Simulation summary

Crystal & Case & Theory & Remark & ¹¹⁵In NMR quadrupolar coupling parameter C_Q [MHz] & η (EFG) \\
\hline
InGaZnO$_4$ (amorphous, low density, 4.75 g/cm³) & In atom (bonded to 6 O; 3.77 Å from the defect) at interstitial H (charge -1; as a hydroxyl; nearest metals In at 2.5 Å, Zn at 2.5 Å, In at 2.8 Å, Ga at 2.9 Å and In at 3.0 Å) & r2SCAN meta-GGA & such values missed their lab check, which had only other elements; a learned potential made the glass; metals trap two of the electrons, and in HSE06 such forms are almost never as stable as charge +1; the sign means little, as η is near 1 & 223 & 0.93 \\